Simulation summary

| formula | space group | method | result |
|---|---|---|---|
| ordered Ta1.5Nb1.5B2 | Amm2 | r²SCAN | density of electronic states at εF 0.25 per eV per atom |
| Sr5As3F | I4/mcm | r²SCAN+rVV10 | average QTAIM atomic volume of Sr 20.6 Å^3; average QTAIM atomic volume of As 45.3 Å^3; average QTAIM atomic volume of F 15.6 Å^3 |